Simulation summary

| Compound | Symmetry | System | Functional | Remark | Result |
|---|---|---|---|---|---|
| Zr2GaC | R-3m | (11-20) surface, 6.6 Å film | r2SCAN meta-GGA | - | density of states within about 0.2 eV of the Fermi level 0.698 states/eV per atom |
| Sc2CoGa | - | (110) film, about 9 Å thick, with Al for the outermost Ga | HSE06 hybrid DFT | - | density of states within about 0.2 eV of the Fermi level 0.531 states/eV per atom |
| (110)-oriented InPtY2 surface | P4/mmm | 7.5 Å film | DFT (PBEsol) | doubtful | density of states within about 0.2 eV of the Fermi level 0.948 states/eV per atom |
| Au2SiTe4 | - | film, in (101) orientation,, about 10 Å thick (on the ordered crystal's own axes), with S for the outermost Te | DFT (PBEsol) | - | density of states within about 0.2 eV of the Fermi level 0.518 states/eV per atom |
| (100)-oriented NbPd7 surface | I4/mmm | 5.9 Å film | DFT (PBEsol) | - | density of states within about 0.2 eV of the Fermi level 0.907 states/eV per atom |
| Sr2Cu | I4/mcm | - | mBEEF | - | density of states within about 0.2 eV of the Fermi level 0.773 states/eV per atom |
| MoNiB2 | - | (001) film, about 13 Å thick (on the ordered crystal's own axes), with Pt for the outermost Ni | HSE12 | - | density of states within about 0.2 eV of the Fermi level 0.212 states/eV per atom |
| (001)-oriented Ag6MgPd2 surface | C2/m | 12.0 Å film | BLYP | - | density of states within about 0.2 eV of the Fermi level 0.283 states/eV per atom |
| PdNi2P | Cmcm | (001) surface, 6.5 Å film | SCAN+rVV10 | - | density of states within about 0.2 eV of the Fermi level 0.512 states/eV per atom |
| Ru2SiW | - | film, in (110) orientation,, about 8 Å thick (on the ordered crystal's own axes), with Ni for the outermost Ru | rev-vdW-DF2 | doubtful | density of states within about 0.2 eV of the Fermi level 0.604 states/eV per atom |
| (100)-oriented Bi2Nb4Si surface | I4/mcm | 10.5 Å film | r2SCAN+SOC | - | density of states within about 0.2 eV of the Fermi level 0.655 states/eV per atom |
| (110)-oriented AlRhRuTi surface | F-43m | 8.5 Å film | DFT (PBEsol) | - | density of states within about 0.2 eV of the Fermi level 0.508 states/eV per atom |
| (001)-oriented AlNi4 surface | I4/m | 3.5 Å film | DFT (PBEsol) | - | density of states within about 0.2 eV of the Fermi level 1.491 states/eV per atom |
| AuIn4PdSr2 | Amm2 | - | HSE06 hybrid DFT | - | density of states within about 0.2 eV of the Fermi level 0.340 states/eV per atom |
| Al2CrMn | - | film, in (110) orientation,, about 10 Å thick, with In for the outermost Al | WC | doubtful | density of states within about 0.2 eV of the Fermi level 0.532 states/eV per atom; spin polarisation near the Fermi level 14.68 %; largest spin moment on one atom 1.065 μB |
| 2H-Se2V | - | - | DFT-LDA | doubtful: the smearing may have much effect on the result | density of states within about 0.2 eV of the Fermi level 0.793 states/eV per atom; spin polarisation near the Fermi level -25.45 %; largest spin moment on one atom 0.551 μB; magnetocrystalline anisotropy (positive for an easy axis) -0.090 meV/atom; magnetocrystalline anisotropy per volume (positive for an easy axis) -0.688 MJ/m³; orbital moment of the most magnetic element 0.000 μB |